Formula & Case & Method & Remark & Thermochemical onset at 0 K [eV] \\
\hline
the gas-phase dissociative electron attachment e⁻ + SO2Cl → SOCl + O⁻ & - & B2GP-PLYP-D3(BJ)//ωB97X-D3(BJ) & not checked against measurements & 2.17 \\
Br atom elimination from SiHFBr upon gas-phase electron capture to leave the SiHF⁻ anion & - & CCSD(T)//ωB97X-D3(BJ) & not checked against measurements & 1.91 \\
the gas-phase ion-pair formation e⁻ + GeH2(OH2) → GeH(OH2)⁺ + H⁻ + e⁻ & - & r²SCAN-D4//ωB97X-D3(BJ) & not checked against measurements & 8.85 \\
gas-phase dissociative electron attachment e⁻ + SnMe3(dmae) → SnMe3⁻ + dmae & dmae: 2-dimethylaminoethoxo & ωB97M-V//ωB97X-D3(BJ) & not checked against measurements & 2.06 \\
the gas-phase dissociative ionization e⁻ + MoO2ClBr → MoO2Cl⁺ + Br + 2 e⁻ & - & B2GP-PLYP-D3(BJ)//ωB97X-D3(BJ) & not checked against measurements & 12.87 \\
dissociative electron ionisation of an isolated MgCl(OH) molecule into MgCl⁺, neutral OH and 2 outgoing electrons & - & ωB97M-V//ωB97X-D3(BJ) & not checked against measurements & 12.28 \\
reaction SF2Br(g) + e⁻ → SFBr(g) + F⁻(g) & - & PBE0-D3(BJ)//ωB97X-D3(BJ) & not checked against measurements & -1.02 \\
gas-phase ion-pair formation e⁻ + TiMeF → TiMe⁺ + F⁻ + e⁻ & - & r²SCAN-D4//ωB97X-D3(BJ) & not checked against measurements & 9.70 \\
SiH3⁻ formation from Si(SiH3)2 by gas-phase DEA with loss of neutral Si(SiH3) & - & PBE0-D3(BJ)//ωB97X-D3(BJ) & not checked against measurements & 1.34 \\
gas-phase dissociative electron attachment e⁻ + EtOH → OEt + H⁻ & parent molecule: ethanol & r²SCAN-D4//ωB97X-D3(BJ) & not checked against measurements; a structure keeps a stray imaginary mode & 3.44 \\
the gas-phase dissociative ionization e⁻ + TaCl5(NCMe) → TaCl4(NCMe) + Cl⁺ + 2 e⁻ & NCMe: acetonitrile & B2GP-PLYP-D3(BJ)//ωB97X-D3(BJ) & not checked against measurements & 16.59 \\
reaction GeHCl2(g) + e⁻ → GeHCl(g) + Cl⁻(g) & - & ωB97M-V//ωB97X-D3(BJ) & not checked against measurements & -1.05 \\
gas-phase ion-pair formation e⁻ + Mo(NtBu)H → Mo(NtBu)⁺ + H⁻ + e⁻ & - & r²SCAN-D4//ωB97X-D3(BJ) & not checked against measurements & 8.21 \\
gas-phase dissociative electron attachment e⁻ + In(MeCp)Me → In(MeCp)⁻ + CH3 & - & B2GP-PLYP-D3(BJ)//ωB97X-D3(BJ) & not checked against measurements & 0.32 \\
gas-phase ion-pair formation e⁻ + ZnEt(NMe2) → ZnEt⁺ + NMe2⁻ + e⁻ & - & CCSD(T)//ωB97X-D3(BJ) & not checked against measurements & 9.58 \\
the gas-phase ion-pair formation e⁻ + CH2I → CHI⁺ + H⁻ + e⁻ & - & ωB97M-V//ωB97X-D3(BJ) & not checked against measurements & 12.29 \\